First-principles data

compound, symmetry, case, theory, mean atomic volume [Å3/atom]
hexagonal ZrMoSe4, P-6m2, biaxially strained by -1% in the (0001) plane, DFT (LDA), 21
orthorhombic NiMnF4, Cmmm, -, PET-OMat-S (machine-learned potential), 13
monoclinic ZrSi5C3Ge3, Pm, at a pressure of 4 GPa, DFT-PBEsol, 15
monoclinic Al3PAsSb, Cm, -, SevenNet-0 (machine-learned potential), 24
orthorhombic ordered Rb0.5K0.5AlCl4, Cmmm, -, DFT (LDA), 25
SiGe, R3m, -, Tersoff (force field), 21
orthorhombic NbTi, Cmmm, biaxially strained by +2% in the (010) plane, DFT-PBE, 18
monoclinic ordered In0.5Ga0.5P0.25As0.75, Pm, biaxially strained by -3.6% in the (001) plane, DFT-PBEsol, 23